formula; system; method; remark; result
zinc-blende GaAs; boron–hydrogen complex (B_Ga–H_i), charge 0, spin 1/2, about C3v symmetry, nucleus: Ga with 4 As at 2.45 to 2.46 Å, 10.49 Å from the atom with the most spin, mean of 3 alike; PBEsol on HSE06 geometries; -; Voronoi spin population of the atom 0.002 electrons
SiO2-on-silicon system with (001) substrate orientation; "Si atom (bonded to 1 O at 1.68 Å and 3 Si at 2.34 to 2.35 Å; 2.0 Å from the defect's centre; 0.7 Å into the Si from the interface) at a regular Si-Si bond with added H (charge +1; 0.1 Å into the Si from the interface) in a stack"; PBEsol ΔSCF on HSE06 geometries; "atoms' shifts narrowly missed their lab check; one small model of the interface; the passivant doesn't stay bonded at the defect; the named bond stays whole, and another breaks; the frozen core made Si's shifts 12% too large in test molecules"; "Si 2p core-level shift relative to the same atom in the defect-free structure 0.37 eV; initial-state Si 2p binding energy shift relative to the same atom in the defect-free structure 0.40 eV; final-state relaxation contribution to the Si 2p BE shift vs. the same atom with no defect -0.03 eV"
amorphous In-Zn oxide (In:Zn = 1:3); "Zn atom (bonded to 5 O; to 4 O without the defect; 3.92 Å from the defect) at an O vacancy with one H 2.4 Å away (charge -1; as H on metal; the missing O was bonded to 1 In and 3 Zn; the metals nearest to the vacant site are In at 1.7 Å, Zn at 1.8 Å, Zn at 2.0 Å, Zn at 2.3 Å and In at 3.3 Å)"; HSE06 on r2SCAN geometries; "such values missed their lab check; a learned potential made the glass; it may ionize in a larger cell; metals trap two of the electrons, and in HSE06 such forms are almost never as stable as charge +1"; QCC C_Q for Zn-67 -21.8 MHz
gas-phase reaction Ta(CH3O)2Br3 + CH3OH → Ta(CH3O)3Br2 + HBr; -; ωB97X-D3(BJ); -; "r(Ta–Br) of the reacting bond in the first reactant 2.45 Å; first-reactant Mayer bond order for the Ta–Br bond that undergoes reaction 1.10; Hirshfeld charge q_Ta in reactant 1 0.62 e; r(H-O) for the reacting bond of reactant 2 0.96 Å; Mayer bond order of the second reactant's reacting hydrogen–oxygen bond 0.98"